DFT results

Within rev-vdW-DF2//r2SCAN+rVV10, the reaction [C6H6N]* + HfCl4 → Cl* + [C6H6N]HfCl3 at a full inhibitor layer of aniline (bound by aniline + NH2* → C6H6N* + NH3; 3.8 per nm²) on aminated m-HfO$_2$(001) with 3.8 bridging NH$_2$/nm² and 3.8 bridging OH/nm² (lateral cell area: 1.06 nm²) (remark: not checked against measurements; in the adsorbed product the ligand only bridges to the surface; the slab has a lower form) is found to have an energy change of reaction from isolated reactants to adsorbed products of 0.00 eV.